Computed values

## CH3NCH2CH(CH3)O adsorbed on the Al/Cu-terminated (101) surface of θ-CuAl2
rev-vdW-DF2 results
shortest bond from adsorbate N to surface Al: 1.90 Å
shortest bond from adsorbate N to surface Cu: 2.15 Å
shortest bond from adsorbate O to surface Al: 1.90 Å
longest C-N bond length within the adsorbate: 1.48 Å
longest C-C bond length within the adsorbate: 1.55 Å
C-O bond length within the adsorbate: 1.46 Å

## monoclinic HfO2 (P21/c), C on O's site next to Mg on Hf's site, charge -1, spin 1/2, on the O site with 3 Hf at a mean 2.08 Å, about C1 symmetry, nucleus: Mg with 6 O at 2.10 to 2.30 Å and 1 C at 2.34 Å, part of the defect, 2.34 Å from the atom with the most spin
hybrid DFT (HSE06) results
remark: this charge is never the stable one; the isotropic part lacks core polarization
isotropic ²⁵Mg hyperfine coupling a: -0.70 MHz
axial ²⁵Mg hyperfine coupling b (A∥ = a + 2b): -0.39 MHz

## nitrided SiO2 on the polar faces of 4H-SiC, C atom (bonded to 4 Si at 1.81 to 1.87 Å; 2.8 Å from the defect's centre; 1.5 Å into the 4H-SiC from the interface at the Si face (0001) of 4H-SiC) at interstitial H (charge -1; 0.7 Å into the amorphous SiO2 from the interface at the Si face (0001) of 4H-SiC) in a stack
r2SCAN ΔSCF on HSE06 geometries results
remark: atoms' shifts narrowly missed their lab check; one small model of the interface
core-level C 1s binding-energy shift (relative to the mean line inside the 4H-SiC without the defect): -0.98 eV

## gas-phase ligand exchange between W(CH3)3F3 and Al(CH3)3 to form W(CH3)4F2 and Al(CH3)2F
PBE0-D3(BJ)//ωB97X-D3(BJ) results
remark: not checked against measurements
transition-state enthalpy at 298 K (relative to the separated reactants, singlet path, step 2 of 2): -60.1 kJ/mol